{"compound": "orthorhombic NiPt3Pd2Au2", "space_group": "Fmm2", "method": "PBE", "lattice constant a [Å]": 5.535, "unit-cell parameter b [Å]": 9.395, "lattice parameter c [Å]": 9.638, "crystallographic density D_x [g/cc]": 16.58, "average distance from each atom to its closest neighbor [Å]": 2.739, "d_min(Ni–first shell) [Å]": 2.702}
{"compound": "tetragonal WGe2", "space_group": "I4/mmm", "method": "r2SCAN", "remark": "without LO-TO splitting", "highest-frequency Γ mode without LO–TO splitting [cm-1]": 274}
{"compound": "monoclinic CoGe", "method": "r2SCAN", "remark": "doubtful: it includes the strain energy of another functional's geometry", "E_f [eV per atom]": -0.05}
{"compound": "CdCuO2", "space_group": "R3m", "system": "-0.5% uniaxial strain along [0001]", "method": "PBE", "DOS near E_F (about ±0.2 eV) [states/eV per atom]": 0.787, "⟨v_F⟩ [10⁵ m/s]": 1.803, "largest on-site spin moment [μ_B]": 0.356, "E_strain [meV per atom]": 0.085}